Simulation summary

crystal & case & theory & remark & E$_f$ (q = +1) [eV] \\
\hline
F_O defect in a-In-Ga-Zn-O with a cation ratio of In:Ga:Zn = 2:3:1 & O site, d(O–Ga) = 1.87, 1.93 Å and d(O–In) = 2.18 Å in the pristine structure, E$_F$ = E$_{CBM}$, chemical potentials from ½F$_2$ and ½O$_2$ & DFT (r2SCAN) & a learned potential made the glass; not checked against measurements; one site in one model & -1.12 \\